DFT results

Formula; Space group; System; Method; Remark; Result
amorphous In-Ga-Zn oxide (In:Ga:Zn = 2:1:2); -; "O atom (bonded to 1 In and 3 Zn; 3.59 Å from the defect) at an O vacancy (charge +2; the missing O was bonded to 1 In, 1 Ga and 1 Zn; nearest metals Zn at 2.7 Å, Zn at 2.7 Å, Ga at 2.8 Å, In at 3.1 Å and Ga at 3.6 Å)"; r2SCAN; "such values missed their lab check; a learned potential made the glass; includes a lasting rearrangement of the glass"; "¹⁷O quadrupole coupling constant (C_Q) -2.03 MHz; EFG asymmetry parameter η 0.77"
heavily Cd-doped InAlP₂ (P-4m2) with 6.25% substitution on the Al sublattice (6.8×10²⁰ cm⁻³); -; neutral dopants arranged periodically in an ordered alloy, fixed undoped r2SCAN cell, without spin-orbit interaction; TASK on r²SCAN geometries; not checked against measurements; "energy difference between the valence band edge and the Fermi level (Ev − EF) 0.167 eV; height of the conduction-band minimum (CBM) above the Fermi energy 2.721 eV"
AlH(CH3)2Cl adsorbed on Al/Ru-terminated RuAl(110); -; -; rev-vdW-DF2; some starts fell apart, so it may be short-lived; "shortest H–Al bond length between adsorbate and surface 1.84 Å; largest Al-C bond length inside the adsorbate 2.02 Å; Al–Cl bond length in the adsorbate 2.66 Å; Al–H bond length in the adsorbate 2.01 Å"
extra O atom at an interstitial site near the amorphous Al₂O₃/amorphous SiO₂ interface; -; depth 3.4 Å in amorphous Al₂O₃ measured from interface 1, bonds to 1 O and 1 Si in the +1 charge state and to 2 Si in the -2 state; HISS; "one site in one model; includes a wider rearrangement of the stack; the defect moves or rebonds away from this site; not converged with the cell's size; an unsure charge correction; the same calculation in HSE06 missed its lab check"; 0/-2 CTL referenced to the VBM of amorphous Al₂O₃ 2.16 eV
(100) facet of LiF; -; reaction Li* + F* + CH3SH(g) → Li vacancy + Li(SCH3)(g) + HF(g) at a top Li atom (originally bonded to 5 F), 1.18 nm² supercell; r²SCAN+rVV10; this method missed its lab check on which materials etch; ΔE_rxn per atom removed (overall reaction) 4.97 eV
non-crystalline In–Ga–Zn oxide with [In]:[Ga]:[Zn] = 3:2:1; -; "In atom (bonded to 5 O; 3.86 Å from the defect) at an O vacancy holding one H (charge +1; as H on metal; the missing O was bonded to 2 In, 1 Ga and 1 Zn; nearest metals In at 2.0 Å, In at 2.1 Å, Ga at 2.7 Å, Zn at 2.9 Å and Zn at 3.0 Å)"; r2SCAN; "such values missed their lab check, which had only other elements; a learned potential made the glass"; "¹¹⁵In nuclear quadrupole coupling constant (C_Q) 221 MHz; EFG asymmetry parameter η 0.40"
pristine Mo(110) slab; -; band of the O-C stretch of CH3 bonded to O (one mode per cell) at the reacting site before the step OMe* → H2C=O* + H* (earlier: OMe is adsorbed alone), 1.1 nm² surface cell; rev-vdW-DF2; -; average length of the stretching bonds 1.446 Å
normal Si–O bond near the interface of SiO₂ with the polar faces of Al₀.₂₅Ga₀.₇₅N; -; 1.4 Å into the amorphous SiO2 from interface 2, the N face, (000-1), of Al0.25Ga0.75N against SiO2, total charge 0, reaction: Si-O + H2 → Si-H + H-O; HISS; "one path at one site in one model; the bonds that change differ from those named; the reactants have a lower arrangement; not checked against measurements"; activation energy of the forward reaction 2.96 eV
non-crystalline In–Ga–Zn oxide with [In]:[Ga]:[Zn] = 1:1:2; -; "O atom (bonded to 1 Ga and 3 Zn; 2.39 Å from the defect) at an O vacancy with one H 2.1 Å away (charge -1; as H on metal; the missing O was bonded to 1 Ga and 3 Zn; the metals nearest to the vacant site are Ga at 1.5 Å, Zn at 1.7 Å, Zn at 1.8 Å, Zn at 2.0 Å and Zn at 3.3 Å)"; r2SCAN; "not checked against measurements; a learned potential made the glass; it may ionize in a larger cell; metals trap two of the electrons, and in HSE06 such forms are almost never as stable as charge +1; without the cell's charged background, about 0.2 eV higher per unit of positive charge; with the core hole its sign may differ"; "initial-state contribution to the O 1s binding energy shift from the average over O atoms in the defect-free film -0.01 eV; ΔEB(O 1s, initial state) with respect to the same site in the defect-free cell 0.18 eV"
rutile SnO2; P42/mnm; Cu on Sn's site, charge 0, spin 3/2, about C2v symmetry, nucleus: Sn with 6 O at 2.05 to 2.08 Å, 3.69 Å from the atom with the most spin, mean of 4 alike; PBEsol on HSE06 geometries; "the ground state is unsure; the isotropic part lacks core polarization"; "isotropic ¹¹⁹Sn hyperfine coupling constant A_iso 6.46 MHz; axial component b of the tin-119 hyperfine tensor (A∥ = A_iso + 2b) -1.82 MHz"
CH3CH2CH2CH2 adsorbed on Si-terminated HfSi(210) (axes b < c < a); -; -; r²SCAN+rVV10//rev-vdW-DF2; the same calculation in rev-vdW-DF2 missed its lab check; formation energy ΔEf with respect to gaseous CH₄ and H₂ 2.40 eV
Al substituting for Hf at the (011) twin boundary in monoclinic HfO₂; -; most stable site, charge -1, one solute atom per 1.13 nm²; r2SCAN; "no finite-size charge correction; the two grains differ in potential"; "distance from the Al solute to the nearest O atom 1.81 Å; Bader charge of the Al solute 2.59 e; volume of the Voronoi polyhedron around the Al solute 8.5 Å^3"